{"formula": "Ba1 Ir1 Zn3", "sg": "I4mm", "xc": "PBEsol", "min. optical phonon freq. at Γ (imag. as negative) [cm-1]": 35.61}
{"formula": "HfSeTe", "sg": "P3m1", "case": "at 4.5 GPa", "xc": "optB88-vdW", "min. optical phonon freq. at Γ (imag. as negative) [cm-1]": 98.38}
{"formula": "Sb2 Sc3", "sg": "R3̄m", "xc": "MACE-MPA-0 (machine-learned potential)", "min. optical phonon freq. at Γ (imag. as negative) [cm-1]": 50.96}
{"formula": "CrNiO3", "sg": "R-3", "xc": "CHGNet 0.3.0 (machine-learned potential)", "min. optical phonon freq. at Γ (imag. as negative) [cm-1]": 154.0}
{"formula": "Br1 Cl1 F2 Sr2", "sg": "P4mm", "xc": "PET-MAD-S 1.6 (machine-learned potential)", "min. optical phonon freq. at Γ (imag. as negative) [cm-1]": 92.74, "κl,avg (300 K) [W/mK]": 2.193, "κL perpendicular to c at 300 K [W/mK]": 2.672, "lattice contribution to the c-axis thermal conductivity at 300 K [W/mK]": 1.237, "average lattice thermal conductivity of the isotopically pure crystal at 300 K [W/mK]": 2.204}
{"formula": "ordered InAs₀.₄Sb₀.₆", "sg": "Imm2", "case": "-4.5% (001) biaxial strain, out-of-plane dimension fixed", "xc": "PBEsol", "min. optical phonon freq. at Γ (imag. as negative) [cm-1]": 12.83}
{"formula": "B2 Fe1 Mn3", "sg": "Fmm2", "case": "under biaxial strain of -1% in the (001) plane", "xc": "PET-OMat-S (machine-learned potential)", "min. optical phonon freq. at Γ (imag. as negative) [cm-1]": 230.4}
{"formula": "Te4 W3", "sg": "P6₃/m", "xc": "r2SCAN", "min. optical phonon freq. at Γ (imag. as negative) [cm-1]": 47.37}
{"formula": "MnCo7", "sg": "Fm-3m", "xc": "PBEsol", "min. optical phonon freq. at Γ (imag. as negative) [cm-1]": 132.7}
{"formula": "Ba1 Hg1 Sb2 Sr1", "sg": "Cmc2₁", "xc": "r2SCAN", "min. optical phonon freq. at Γ (imag. as negative) [cm-1]": 32.05}
{"formula": "Pt3InC", "sg": "Pm-3m", "xc": "PBEsol", "min. optical phonon freq. at Γ (imag. as negative) [cm-1]": -65.78}
{"formula": "S3 Se3 Sn5 Zn1", "sg": "R3", "case": "fixed Cd₅ZnS₃Se₃ cell", "xc": "PBEsol", "min. optical phonon freq. at Γ (imag. as negative) [cm-1]": -67.12}
{"formula": "Ta2AlC MAX phase", "sg": "P63/mmc", "case": "-2.4% biaxial strain in the (10-10) plane", "xc": "PET-OMAD-S (machine-learned potential)", "min. optical phonon freq. at Γ (imag. as negative) [cm-1]": 65.34}
{"formula": "BiSbS3", "sg": "Pmn21", "case": "on the lattice of BiSbSe3", "xc": "rVV10", "min. optical phonon freq. at Γ (imag. as negative) [cm-1]": -35.96}
{"formula": "H5 K2 Sc1", "sg": "P4/mmm", "xc": "PBEsol", "min. optical phonon freq. at Γ (imag. as negative) [cm-1]": -191.0, "one-third of the trace of the high-frequency dielectric tensor": 2.952, "n∞ (orientational average)": 1.718, "birefringence Δn (ne − no)": 0.164}
{"formula": "Gd1 K1 Te2", "sg": "R3̄m", "case": "uniaxial strain ∥ [0001]: +1.6%, transverse dimensions constant", "xc": "PET-OMat-S (machine-learned potential)", "min. optical phonon freq. at Γ (imag. as negative) [cm-1]": 81.47}